Simulation summary

Formula; Symmetry; System; Theory; Integrated spin density summed over all Al sites [electrons]; Integrated spin density summed over all Ge sites [electrons]; Integrated spin density summed over all Mg sites [electrons]; Integrated spin density summed over all N sites [electrons]
wurtzite AlN; P63mc; Ge on Al's site next to Mg on Al's site, charge +1, spin 1/2, about Cs symmetry; DFT-HSE06; -0.01; 0.00; 0.03; 0.98